First-principles data

Formula, Space group, System, Functional, Remark, Result
Pt3Ti2S5Se5, Cm, "2D sheet, 1 layer", r2SCAN+D3(BJ), doubtful, ionization energy 6.01 eV
In3GaAl3P7, R3m, "Hg substituting for In (site 1 of 3), 1 in 9", r2SCAN, -, lattice constant a 3.984 Å; lattice constant c 69.00 Å; mean distance from the doped site to its 4 nearest neighbours 2.520 Å; change in volume per atom -0.320 %
Sc2VRh5B2, P4/mbm, "neutral Rh vacancy (4-fold site), 40-atom cell", LDA, -, density of states within about 0.4 eV of the Fermi level 0.625 states/eV per atom; spin polarisation near the Fermi level 24.94 %; net spin moment of the cell 3.428 μB; largest spin moment on one atom 0.758 μB
CaMgLa4Zn6, I4/mmm, -, PET-OMat-S (machine-learned potential), -, shear modulus (Hill average) 18.09 GPa; Young's modulus (Hill average) 47.18 GPa; highest zone-centre vibration of the computed cell 185.3 cm⁻¹; energy of mixing from CaLa2Zn3 and MgLa2Zn3 in the P4/mmm structure -4.564 meV/atom; Poisson's ratio (Hill average) 0.304; longitudinal speed of sound in a polycrystal 3.397 km/s